Crystal & Case & Method & Remark & Shortest aluminum–carbon distance, from the molecule to an inhibitor [Å] & z-position of the precursor Al relative to the top heavy atom of the undisturbed layer [Å] & Q$_{Bader}$(adsorbate) [e] \\
\hline
amorphous SiO$_{2}$ with 4.1×10¹⁴ OH/cm² & trimethylaluminium adsorbed on a full inhibitor layer of (dimethylamino)trimethylsilane (bound by SiMe3(NMe2) + H* → SiC3H9* + C2H7N; 2.8 per nm²), 1.45 nm² of surface per supercell & r2SCAN+rVV10 & one patch of a glass that a learned potential made; the slab has a lower form & 2.66 & 0.2 & 0.01 \\